DFT results

Q: What does r²SCAN give for AuCu3 on c-BN(110)?
A: The energy per unit interface area is 3.82 J m-2.

Task: estimate the r2SCAN with HSE06 band edges result for the a-ZrO2/crystalline W3ZrN4 interface (remark: a learned potential made the glass; doubtful).
Answer: p-type Schottky barrier height 3.792 eV

Q: What does r²SCAN give for Mo in place of Ti at the interface of TiSi(010) on Si(110) (0.8×10¹⁴ per cm²) (remark: an idealized interface; this method failed its lab check)?
A: The electron barrier change due to interface doping, ΦBn(doped) − ΦBn(clean) is 0.00 eV.

Q: What does HSE06 + spin-orbit coupling give for the Al0.75Ga0.25N/GaN heterojunction on GaN(0001) (remark: this method failed a lab check: barrier for holes)?
A: The valence band offset Ev(first layer) − Ev(second layer) is -0.415 eV.

Q: What does r2SCAN with HSE06 band edges give for a Lu5Si3/Si(100) Schottky junction, with interfacial Pt (remark: this method failed its lab check)?
A: The n-type Schottky barrier height is 0.23 eV and the p-type Schottky barrier height is 0.89 eV.

Task: estimate the r²SCAN result for a ScCu2Ga/AlN(0001) Schottky junction.
Answer: energy per unit interface area 1.26 J m-2

Task: estimate the r2SCAN+rVV10 with HSE06 band edges result for P4/mmm TiAl(101) on C2221 Y3TaO7(110) (remark: this method failed a lab check: a barrier's change between two metals on one substrate).
Answer: n-type Schottky barrier height 0.42 eV and p-type Schottky barrier height 4.64 eV

Task: estimate the r2SCAN+rVV10 result for the rhombohedral BaTiO3(11-20)/tetragonal Cu2ZnGeSe4(001) interface.
Answer: work of interfacial separation 0.53 J m-2, closest atomic contact across the interface 1.93 Å and potential step due to the interface dipole -0.75 eV

Task: estimate the r2SCAN with HSE06 band edges result for SrSi on InGaAs2(001) (remark: this method failed its lab check).
Answer: n-type Schottky barrier height -0.58 eV and p-type Schottky barrier height 1.10 eV

Q: What does r2SCAN+rVV10 give for Au(001)/NaTaO3(120) (orthorhombic perovskite type)?
A: The interface spacing is 2.00 Å.

Q: What does HSE06 + spin-orbit coupling give for the GaN/In0.0625Al0.8125Ga0.125N heterojunction on GaN(0001) (remark: this method failed a lab check: barrier for holes)?
A: The valence band offset Ev(first layer) − Ev(second layer) is 0.462 eV.

Task: estimate the r2SCAN with hybrid band edges result for amorphous Ta1O1.82N0.45 on Ga2AsP (remark: a learned potential made the glass; this method failed its lab check).
Answer: electron injection barrier 0.449 eV and hole injection barrier 1.912 eV

Task: estimate the r²SCAN result for a Pt2Si/AlGaN2(000-1) Schottky junction.
Answer: energy per unit interface area 1.86 J m-2

Task: estimate the r²SCAN result for a MgAu/SiGe(100) Schottky junction.
Answer: energy per unit interface area 0.86 J m-2

Task: estimate the r2SCAN+rVV10 result for the rhombohedral B13C2(0001)/orthorhombic GdScO3(110) interface (remark: this method failed a lab check: work of separation).
Answer: work of interfacial separation 2.85 J m-2

Q: What does HSE06 + spin-orbit coupling give for the Hg0.375Mg0.625Se/Zn0.8125Cd0.125Mg0.0625Te heterojunction on GaSb(001)?
A: The conduction band offset Ec(second layer) − Ec(first layer) is 1.149 eV, the valence band offset Ev(first layer) − Ev(second layer) is -0.926 eV, the calculated bandgap of the first layer is 1.657 eV and the calculated bandgap of the second layer is 1.880 eV.